| Formula | Symmetry | Case | Theory | Remark | Result |
|---|---|---|---|---|---|
| ordered In₀.₇₅Ga₀.₂₅Sb | #6 | - | MACE-MPA-0+D3(BJ) (machine-learned potential) | - | bulk modulus 47 GPa |
| ordered W₀.₅Mo₀.₅ | #67 | at 3 gigapascals | PBEsol | without LO-TO splitting | highest zone-center phonon frequency 263 cm⁻¹ |
| LiGaHf₂O₆ | #25 | - | HSE06@PBE | - | computed smallest direct gap 3.349 eV |
| BaSnP2O8 | P-3m1 | - | PBEsol | - | elastic constant C33 88.25 GPa; elastic constant C44 36.99 GPa |
| AgCrSSe | #160 | - | mBJ | - | largest spin moment on one atom 2.838 μB |
| InAlAsSb | Pm | +2.25% uniaxial strain along [100] | r²SCAN | - | lattice constant a 7.679 Å; lattice constant b 4.298 Å; lattice constant c 7.536 Å; density 4.826 g/cm³; mean distance to the nearest neighbour 2.587 Å; shortest distance from As to its first shell of neighbours 2.476 Å |
| NiHI | #194 | constrained to the VHI lattice | r²SCAN | - | net magnetic moment 0.3 μB per atom |
| Ce2YScO6 | P3m1 | +1.5% shear strain between [0001] and [1-100] | PBEsol | - | computed band gap 0.0 eV |
| Ga₂SbPSe₆ | - | isolated sheet | HSE06 | - | computed smallest direct gap 1.758 eV |
| Mg3ZnO4 | Pm-3m | - | PBEsol+D3(BJ) | - | Poisson's ratio (Hill average) 0.225; longitudinal speed of sound in a polycrystal 8.587 km/s; transverse speed of sound in a polycrystal 5.118 km/s; elastic Debye temperature 804.6 K |
| Mo4SSe7 | Pm | - | r²SCAN+rVV10 | doubtful: it includes the strain energy of another functional's geometry | formation energy -0.8 eV per atom |
| PdS₂ | #61 | - | PBE+D3(BJ) | doubtful | density of states within about 0.4 eV of the Fermi level 0.203 states/eV per atom |
| ReO3-type WO₃ | - | +2.4% isotropic strain within the (001) plane | PET-OMat-S (machine-learned potential) | - | energy relative to the unstrained cell 29.98 meV/atom; mean in-plane stress, positive in tension 12.97 GPa |
| ZrSn4S8Se2 | P3m1 | +0.5% biaxial strain in the (0001) plane | PET-OMat-S+D3(BJ) (machine-learned potential) | - | volume 23 Å³ per atom |
| K₃Mn₂NiO₆ | #2 | - | PBE+U | - | computed gap between filled and empty bands at the mesh's k-points, which can be wider than the band gap (0 if under 0.1 eV) 1.06 eV |
| Pb₂ZrSnO₆ | #107 | - | PBE | - | volume 15 Å³ per atom |
| Mo₃NbN₄ | #221 | - | SevenNet-l3i5 (machine-learned potential) | - | elastic constant C11 540.9 GPa; elastic constant C12 217.6 GPa; elastic constant C44 -40.58 GPa |
| ilmenite LiNbO₃ | - | at 12 gigapascals | PBEsol | - | lowest optical phonon at the zone centre (negative if imaginary) 178.8 cm⁻¹ |
| Sr₂TiNbO₆ | #123 | -2% isotropic strain within the (001) plane | PBE | - | strain normal to the (001) plane 1.213 % |
| rocksalt LaAs | - | +1% strain along the [111] axis, no transverse cell relaxation | revPBE+D3(BJ) | - | energy relative to the unstrained cell 0.979 meV/atom; uniaxial stress, positive in tension 1.110 GPa |
| Ge₄N₄OS | #8 | - | vdW-DF-cx | - | hole mass (harmonic mean over directions) 2.101 m_e |
| tetragonal PbTiO₃ | #99 | - | GW (G0W0 from PBE) | - | computed smallest direct gap 3.804 eV |
| W₂MoS₃Se₃ | #8 | +1.5% isotropic strain within the (001) plane | optB88-vdW | - | computed smallest direct gap 1.342 eV |
| K2NiF4-type Ba₂PbO₄ | - | +1.8% [001]/[110] shear strain | PBE | doubtful | shortest distance from Ba to its first shell of neighbours 2.544 Å; longest distance from Ba to its first shell of neighbours 2.544 Å |